DFT results

amorphous SiO2 with 4.1 OH per nm², reaction O-H* + SiH3Cl → O-SiH3* + HCl (first ligand exchange), 1.45 nm² cell / r2SCAN+rVV10 (remark: one patch of a glass that a learned potential made) / d_Si–O (newly formed bond, final state) 1.63 angstrom